First-principles data

| Formula | Symmetry | Case | Functional | Remark | Result |
|---|---|---|---|---|---|
| monoclinic ZrO2 | P2_1/c, #14 | Sr–vacancy defect pair (Sr_Zr–Vac_O), -2 charge state, on the oxygen site with 3 zirconium neighbors between 2.05 and 2.16 Å | r2SCAN meta-GGA | such values missed their lab check | O 1s initial-state CLS (binding-energy scale, perfect-crystal reference) of one atom at a distance of 2.4 Å from the defect centre -0.76 eV; O 1s initial-state CLS (binding-energy scale, perfect-crystal reference) of one atom at a distance of 2.5 Å from the defect centre -0.93 eV; oxygen 1s initial-state core-level shift (CLS) in binding energy with respect to the pristine crystal, for the one atom with the lower value among 2 inequivalent types 2.7 Å from the center of the defect -0.70 eV; initial-state O 1s core-level shift (CLS, binding-energy scale) from pristine bulk for one atom in the shell 2.7 Å from the defect center, higher in value of the shell's 2 site classes -0.58 eV; O 1s initial-state CLS (binding-energy scale, perfect-crystal reference) of one atom at a distance of 2.8 Å from the defect centre -0.13 eV; O 1s core-electron binding energy shift ΔCEBE referenced to defect-free bulk (initial-state model, mean of 2 atoms at a distance of 3.1 Å from the defect centre) -0.20 eV |
| HfSiO4 | I41/amd | Si on Hf's site next to Y on Hf's site, charge -1 | r2SCAN meta-GGA | such values missed their lab check | O 1s core-electron binding energy shift ΔCEBE referenced to defect-free bulk (initial-state model, mean of 2 atoms at a distance of 3.2 Å from the defect centre) -0.56 eV; O 1s initial-state CLS (binding-energy scale, perfect-crystal reference) of one atom at a distance of 3.8 Å from the defect centre -0.57 eV; O 1s core-electron binding energy shift ΔCEBE referenced to defect-free bulk (initial-state model, mean of 2 atoms at a distance of 3.9 Å from the defect centre) -1.15 eV; O 1s initial-state CLS (binding-energy scale, perfect-crystal reference) of one atom at a distance of 4.1 Å from the defect centre -0.79 eV |
| monoclinic Ga2O3 | - | C–Ti defect pair (C_O–Ti_Ga), +1 charge state, on the oxygen site coordinated by 3 Ga at 1.84 to 1.94 Å and the gallium site coordinated by 6 O at 1.94 to 2.07 Å | r2SCAN meta-GGA | such values missed their lab check | O 1s BE(defective) − BE(pristine), initial state only, 2-atom mean for the lower-valued of 2 kinds of site at 2.2 Å from the defect centre 0.35 eV; initial-state O 1s core-level shift (CLS, binding-energy scale) from pristine bulk for one atom in the shell 2.2 Å from the defect center, higher in value of the shell's 2 site classes 2.54 eV; O 1s core-electron binding energy shift ΔCEBE referenced to defect-free bulk (initial-state model, mean of 2 atoms at a distance of 2.4 Å from the defect centre) 0.80 eV; O 1s initial-state CLS (binding-energy scale, perfect-crystal reference) of one atom at a distance of 2.9 Å from the defect centre 0.39 eV; O 1s initial-state CLS (binding-energy scale, perfect-crystal reference) of one atom at a distance of 3.7 Å from the defect centre 0.14 eV; O 1s initial-state CLS (binding-energy scale, perfect-crystal reference) of one atom at a distance of 3.8 Å from the defect centre 0.14 eV |
| ordered Hf0.5Zr0.5O2 | Pc, #7 | La–N defect pair (La_Zr–N_O), polar o-phase, (001) planes stacked Hf/Zr/Hf/Zr, q = 0, O site with 2 × d(Zr–O) of 2.04–2.16 Å and 1 × d(Hf–O) of 2.13 Å | r2SCAN meta-GGA | such values missed their lab check | O 1s core-electron binding energy shift ΔCEBE referenced to defect-free bulk (initial-state model, mean of 2 atoms at a distance of 3.1 Å from the defect centre) -0.18 eV; oxygen 1s initial-state core-level shift (CLS) in binding energy with respect to the pristine crystal, for the one atom with the lower value among 2 inequivalent types 3.4 Å from the center of the defect -0.37 eV; initial-state O 1s core-level shift (CLS, binding-energy scale) from pristine bulk for one atom in the shell 3.4 Å from the defect center, higher in value of the shell's 2 site classes -0.23 eV; O 1s initial-state CLS (binding-energy scale, perfect-crystal reference) of one atom at a distance of 3.7 Å from the defect centre -0.19 eV; O 1s initial-state CLS (binding-energy scale, perfect-crystal reference) of one atom at a distance of 4.5 Å from the defect centre 0.28 eV |
| m-HfO2 | - | Ca–Si defect pair (Ca_Hf–Si_Hf), q = -2 | r2SCAN meta-GGA | such values missed their lab check | O 1s initial-state CLS (binding-energy scale, perfect-crystal reference) of one atom at a distance of 1.3 Å from the defect centre -0.36 eV; O 1s initial-state CLS (binding-energy scale, perfect-crystal reference) of one atom at a distance of 1.4 Å from the defect centre -0.25 eV; O 1s initial-state CLS (binding-energy scale, perfect-crystal reference) of one atom at a distance of 2.4 Å from the defect centre 0.14 eV; O 1s initial-state CLS (binding-energy scale, perfect-crystal reference) of one atom at a distance of 2.6 Å from the defect centre -0.58 eV; O 1s initial-state CLS (binding-energy scale, perfect-crystal reference) of one atom at a distance of 2.7 Å from the defect centre -1.10 eV; oxygen 1s initial-state core-level shift (CLS) in binding energy with respect to the pristine crystal, for the one atom with the lower value among 2 inequivalent types 3.0 Å from the center of the defect -0.80 eV |
| α-Al2O3 | R-3c, #167 | F–Hf defect pair (F_O–Hf_Al), q = -2 | r2SCAN meta-GGA | such values missed their lab check | O 1s initial-state CLS (binding-energy scale, perfect-crystal reference) of one atom at a distance of 2.3 Å from the defect centre -1.16 eV; O 1s initial-state CLS (binding-energy scale, perfect-crystal reference) of one atom at a distance of 2.5 Å from the defect centre -0.99 eV; O 1s initial-state CLS (binding-energy scale, perfect-crystal reference) of one atom at a distance of 2.6 Å from the defect centre -0.95 eV; O 1s core-electron binding energy shift ΔCEBE referenced to defect-free bulk (initial-state model, mean of 2 atoms at a distance of 2.7 Å from the defect centre) -1.14 eV; oxygen 1s initial-state core-level shift (CLS) in binding energy with respect to the pristine crystal, for the one atom with the lower value among 2 inequivalent types 3.0 Å from the center of the defect -1.03 eV; initial-state O 1s core-level shift (CLS, binding-energy scale) from pristine bulk for one atom in the shell 3.0 Å from the defect center, higher in value of the shell's 2 site classes -0.60 eV |
| cubic Y2O3 | Ia-3, #206 | Ca–Hf defect pair (Ca_Y–Hf_Y), charge state 0, Y site with 6 O neighbours at 2.25–2.33 Å and Y site with 6 O neighbours at 2.28 Å | r2SCAN meta-GGA | such values missed their lab check | O 1s initial-state CLS (binding-energy scale, perfect-crystal reference) of one atom at a distance of 3.2 Å from the defect centre 0.32 eV; O 1s initial-state CLS (binding-energy scale, perfect-crystal reference) of one atom at a distance of 3.7 Å from the defect centre 0.31 eV; O 1s core-electron binding energy shift ΔCEBE referenced to defect-free bulk (initial-state model, mean of 2 atoms at a distance of 3.9 Å from the defect centre) -0.34 eV |
| α-quartz GeO2 | - | Y–Y defect pair (Y_Ge–Y_Ge), q = 0 | r2SCAN meta-GGA | such values missed their lab check | O 1s initial-state CLS (binding-energy scale, perfect-crystal reference) of one atom at a distance of 3.4 Å from the defect centre 0.07 eV; oxygen 1s initial-state core-level shift (CLS) in binding energy with respect to the pristine crystal, for the one atom with the lower value among 2 inequivalent types 3.8 Å from the center of the defect 0.74 eV; initial-state O 1s core-level shift (CLS, binding-energy scale) from pristine bulk for one atom in the shell 3.8 Å from the defect center, higher in value of the shell's 2 site classes 1.59 eV; oxygen 1s initial-state core-level shift (CLS) in binding energy with respect to the pristine crystal, for the one atom with the lower value among 2 inequivalent types 3.9 Å from the center of the defect -1.70 eV; initial-state O 1s core-level shift (CLS, binding-energy scale) from pristine bulk for one atom in the shell 3.9 Å from the defect center, higher in value of the shell's 2 site classes 0.93 eV; oxygen 1s initial-state core-level shift (CLS) in binding energy with respect to the pristine crystal, for the one atom with the lower value among 2 inequivalent types 4.1 Å from the center of the defect -1.66 eV |
| C-type Sc2O3 | - | Zr–Zr defect pair (Zr_Sc–Zr_Sc), 0 charge state, on the scandium site with 6 oxygen neighbors between 2.08 and 2.16 Å | r2SCAN meta-GGA | such values missed their lab check | O 1s initial-state CLS (binding-energy scale, perfect-crystal reference) of one atom at a distance of 1.3 Å from the defect centre 0.47 eV; O 1s initial-state CLS (binding-energy scale, perfect-crystal reference) of one atom at a distance of 2.5 Å from the defect centre 0.29 eV; O 1s core-electron binding energy shift ΔCEBE referenced to defect-free bulk (initial-state model, mean of 2 atoms at a distance of 2.7 Å from the defect centre) 0.29 eV; O 1s E_B(defective) − E_B(pristine), initial state only, single atom, 3rd highest value of 3 kinds of site at 2.8 Å from the defect centre 0.13 eV; O 1s BE(defective) − BE(pristine), initial state only, single atom, 2nd highest value of 3 kinds of site at 2.8 Å from the defect centre 0.20 eV; initial-state ΔE_B(O 1s), defective minus perfect crystal, for a single atom 2.8 Å from the defect centre (highest signed value of 3 site types there) 0.28 eV |
| zircon (ZrSiO4) | - | vacancy–H defect pair (Vac_O–H_i), q = +1 | r2SCAN meta-GGA | such values missed their lab check; the H fills the vacancy | O 1s initial-state CLS (binding-energy scale, perfect-crystal reference) of one atom at a distance of 4.2 Å from the defect centre 0.61 eV |
| anatase (TiO2) | - | Al–Y defect pair (Al_Ti–Y_Ti), q = 0 | r2SCAN meta-GGA | such values missed their lab check | O 1s initial-state CLS (binding-energy scale, perfect-crystal reference) of one atom at a distance of 0.8 Å from the defect centre 2.22 eV; O 1s initial-state CLS (binding-energy scale, perfect-crystal reference) of one atom at a distance of 2.2 Å from the defect centre 2.08 eV; O 1s core-electron binding energy shift ΔCEBE referenced to defect-free bulk (initial-state model, mean of 3 atoms at a distance of 2.6 Å from the defect centre) -0.26 eV; O 1s core-electron binding energy shift ΔCEBE referenced to defect-free bulk (initial-state model, mean of 2 atoms at a distance of 2.9 Å from the defect centre) -0.24 eV; O 1s initial-state CLS (binding-energy scale, perfect-crystal reference) of one atom at a distance of 3.0 Å from the defect centre -0.30 eV; O 1s initial-state CLS (binding-energy scale, perfect-crystal reference) of one atom at a distance of 3.1 Å from the defect centre -0.12 eV |
| rhombohedral LaAlO3 | R-3c | Cu on Al's site, charge -2 | r2SCAN meta-GGA | such values missed their lab check | O 1s core-electron binding energy shift ΔCEBE referenced to defect-free bulk (initial-state model, mean of 6 atoms at a distance of 2.1 Å from the defect centre) -0.58 eV |